Computed values

AgCuB2S2Se2 (C2), ε_biax = +1.6% in the (010) plane, all other strains zero; HSE06+BSE; refractive index at 589 nm with excitons 3.077
ordered Sc0.25Al0.75N (Amm2), ε_biax = +2% in the (010) plane, all other strains zero; G0W0+BSE; refractive index at 589 nm with excitons 2.353
CaIrO3-type magnesium metagermanate, +2.25% uniaxial strain parallel to [010]; HSE06+BSE; refractive index at 589 nm with excitons 1.998; vs lab value: unstrained MgGeO3 (phase not stated): refractive index = 1.759 (at 589 nm, greatest principal value)
Sc2Sr3O5S (P4/mmm), +1.5% (001) biaxial strain; HSE06+BSE; refractive index at 589 nm with excitons 2.272
InNaK2I4 (P2/m); HSE06+BSE; refractive index at 589 nm with excitons 2.280
rhombohedral tetraaluminium tricarbide, +0.75% (11-20) biaxial strain; HSE06+BSE; refractive index at 589 nm with excitons 2.889; vs lab value: unstrained Al4C3 (hexagonal, R-3m): refractive index = 2.7 (at 589 nm)
orthorhombic strontium zirconium trioxide (Pnma); HSE06+BSE; refractive index at 589 nm with excitons 2.163
t-zirconium(IV) oxide; HSE06+BSE; refractive index at 589 nm with excitons 2.335; vs lab value: ZrO2 (tetragonal, P42/nmc): refractive index = 2.05 (film, visible region, approximate)
ZnCa3O4 (Cmmm); HSE06+BSE; refractive index at 589 nm with excitons 2.055
AlGa2N3 (I-4m2), -0.8% uniaxial strain parallel to [110]; HSE06+BSE; refractive index at 589 nm with excitons 2.336
ordered Ba0.25Sr0.75O (Pm-3m), ε_biax = +2% in the (001) plane, all other strains zero; HSE06+BSE; refractive index at 589 nm with excitons 2.014
dicalcium germanate (Ca2GeO4) (Fddd), cell parameters taken from Sr2GeO4; HSE06+BSE; refractive index at 589 nm with excitons 1.846
Sn2ScLiO6 (R3), +2.4% uniaxial strain parallel to [0001]; HSE06+BSE; refractive index at 589 nm with excitons 2.059
InSc2N3 (P-3m1), at p = 4 GPa; G0W0+BSE; refractive index at 589 nm with excitons 3.114
ordered Sc0.5Al0.5N (Cm), cell parameters taken from ScGaN2; HSE06+BSE; refractive index at 589 nm with excitons 2.452
GaZnScO4 (Imma); G0W0+BSE; refractive index at 589 nm with excitons 2.048